First-principles data

WC predicts that a sheet of WReSe4 has a mean density of states in a window of roughly ±0.2 eV centred on EF of 0.377 states/eV per atom. rVV10 predicts that TiInP2 (space group P4/mmm, no. 123) has a mean density of states in a window of roughly ±0.2 eV centred on EF of 0.584 states/eV per atom, an average vF of 4.664 10⁵ m/s, a shear modulus (VRH average) of 48.52 GPa, an E_Hill of 123.6 GPa, a c11 of 183.8 GPa and a c12 of 70.15 GPa. PBEsol predicts that SnSi7 (space group P3m1) has a mean density of states in a window of roughly ±0.2 eV centred on EF of 0.101 states/eV per atom. WC+SOC gives AgIn (space group P-6m2, no. 187) ((0001) biaxial strain, ε = +4.5%) a mean density of states in a window of roughly ±0.2 eV centred on EF of 0.321 states/eV per atom and an average vF of 11.05 10⁵ m/s. PBEsol gives Sr2TiCrO6 (space group P4/mmm, no. 123) a mean density of states in a window of roughly ±0.2 eV centred on EF of 0.305 states/eV per atom and a spin polarisation near the Fermi level of 96.14 %. r²SCAN gives Li2CuTlAs2 (space group R3m, no. 160) (external pressure of 10 GPa) a mean density of states in a window of roughly ±0.2 eV centred on EF of 0.072 states/eV per atom. PBE gives TaTi4C5 (space group R-3m, no. 166) ((0001) biaxial strain, ε = +0.75%) a mean density of states in a window of roughly ±0.2 eV centred on EF of 0.213 states/eV per atom. PBEsol gives Ni2BiBr (space group P-6m2, no. 187) (external pressure of 10 GPa) a mean density of states in a window of roughly ±0.2 eV centred on EF of 0.386 states/eV per atom and an average vF of 5.163 10⁵ m/s.